Compound  Space group  System  Theory  Computed band gap with SOC [eV]
(Y0.9375Sb0.0625)2O3  Ia-3, cubic  random substitutional alloy  HSE06  3.99